{"formula": "B2 RhAl", "sg": "Pm-3m", "case": "-1.5% biaxial strain in the (001) plane", "xc": "r2SCAN", "remark": "doubtful", "average in-plane stress (σ_xx + σ_yy)/2 (tensile > 0) [GPa]": -5.110}
{"formula": "Ag3POTe3", "sg": "Cm", "xc": "HSE06", "density [g cm⁻³]": 5.645, "mean distance to the closest neighbouring atom [Å]": 2.282, "a [Å]": 9.549, "b [Å]": 8.555, "c [Å]": 7.054, "angle between the a and c axes of the conventional cell [deg]": 129.7}
{"formula": "tantalum niobium nickel silicide TaNb3Ni2Si4", "sg": "Cm", "xc": "PET-OMat-S (machine-learned potential)", "volume per atom [Å³ per atom]": 14.4}
{"formula": "zirconium vanadium carbide ZrV5C4", "sg": "P3m1", "case": "on the lattice of ZrTi5C4", "xc": "SCAN", "remark": "doubtful: a control may not isolate what it is meant to, or may not be quite as described", "density of states within about 0.2 eV of the Fermi energy [states/eV per atom]": 0.680}